According to DFT (r2SCAN), tetragonal Ti5Re4Ga (P4/mmm) has a maximum ρλ over the transport axes of 33.7 ×10⁻¹⁶ Ω m².